DFT results

crystal; case; theory; remark; O K-edge XANES onset shift (same atom, with defect minus without) [eV]; shift in the center of gravity of the O K-edge absorption relative to the same atom without the defect [eV]
low-density a-InGaZnO4 model with ρ = 5.24 g·cm⁻³; "O atom (of a hydroxyl; neighbours Ga at 1.84 Å (which has 4 O), Zn at 2.00 Å (4 O); H at 0.982 Å; 0.98 Å from the defect) at interstitial H (charge +1; as a hydroxyl; nearest metals Ga at 2.3 Å, Zn at 2.6 Å, Zn at 2.8 Å, Ga at 3.3 Å and In at 3.5 Å)"; r²SCAN with half a core hole; "such values missed their lab check; a learned potential made the glass"; 2.05; 1.34